Computed values

compound, symmetry, system, theory, result
Mo2S2SeTe, Cm, -1% biaxial strain in the (100) plane, rVV10, total energy per atom referenced to zero strain 2.653 meV atom⁻¹; mean in-plane stress (negative in compression) -2.055 GPa
trigonal In3AlP2As2, #156, -4.5% [1-100] uniaxial strain, r2SCAN meta-GGA, total energy per atom referenced to zero strain 14.98 meV atom⁻¹; axial stress under uniaxial loading (tensile positive) -4.059 GPa
rhombohedral ZnCd4S2Se3, #160, (0001) plane strained biaxially by +2%, DFT (PBEsol), total energy per atom referenced to zero strain 5.640 meV atom⁻¹; mean in-plane stress (negative in compression) 1.746 GPa
monoclinic GeTiO4, #9, (100) plane strained biaxially by +1%, r²SCAN+D3(BJ)-ATM+SOC, total energy per atom referenced to zero strain 0.153 meV atom⁻¹; mean in-plane stress (negative in compression) 0.114 GPa
triclinic Li2CaMgBr4Cl2, #1, +2% [010] uniaxial strain, PET-MAD-S 1.6+D3(BJ) (machine-learned potential), total energy per atom referenced to zero strain 1.148 meV atom⁻¹; axial stress under uniaxial loading (tensile positive) 0.745 GPa
chalcopyrite zinc tin nitride, #122, (001) plane strained biaxially by -0.5%, PET-MAD-S 1.6 (machine-learned potential), total energy per atom referenced to zero strain 0.345 meV atom⁻¹; mean in-plane stress (negative in compression) -0.827 GPa
orthorhombic Sr2Ag2AsPO8, #38, +2% [010] uniaxial strain, DFT (PBEsol), total energy per atom referenced to zero strain 1.736 meV atom⁻¹; axial stress under uniaxial loading (tensile positive) 1.941 GPa
SrCa2SSe2, Immm, "-3.6% biaxial strain in the (001) plane, other dimensions held", r2SCAN meta-GGA, total energy per atom referenced to zero strain 29.96 meV atom⁻¹; mean in-plane stress (negative in compression) -5.428 GPa
orthorhombic Ga2SeTe2, #44, +3% biaxial (001) strain at constant perpendicular cell length, MACE-MPA-0 (machine-learned potential), total energy per atom referenced to zero strain 12.05 meV atom⁻¹; mean in-plane stress (negative in compression) 1.927 GPa
monoclinic LiLu2RuO6, #14, -2.4% [010] uniaxial strain, PET-OMat-S (machine-learned potential), total energy per atom referenced to zero strain 3.513 meV atom⁻¹; axial stress under uniaxial loading (tensile positive) -4.136 GPa
cubic tungsten triselenide, #204, (001) plane strained biaxially by -1%, MACE-MPA-0 (machine-learned potential), total energy per atom referenced to zero strain 1.315 meV atom⁻¹; mean in-plane stress (negative in compression) -1.067 GPa
rhombohedral potassium metaniobate, -, +2.4% biaxial (11-20) strain at constant perpendicular cell length, DFT (PBEsol), total energy per atom referenced to zero strain 11.75 meV atom⁻¹; mean in-plane stress (negative in compression) 5.953 GPa
B2PSb, P-4m2, +3.38% shear strain between [110] and [001], PET-MAD-S 1.6 (machine-learned potential), total energy per atom referenced to zero strain 7.020 meV atom⁻¹; shear stress 4.510 GPa
hexagonal lithium niobite, #194, (11-20) plane strained biaxially by +1.6%, r2SCAN meta-GGA, total energy per atom referenced to zero strain 5.021 meV atom⁻¹; mean in-plane stress (negative in compression) 5.549 GPa
chalcopyrite CuBS2, -, "uniaxially strained by +1% along [110], zero transverse strain", DFT-LDA, total energy per atom referenced to zero strain 0.957 meV atom⁻¹; axial stress under uniaxial loading (tensile positive) 2.519 GPa
Cu3Au-type HfIr3, -, "[001], [110] shear strain component = +2.25%", PET-OMat-S (machine-learned potential), total energy per atom referenced to zero strain 4.950 meV atom⁻¹; shear stress 4.505 GPa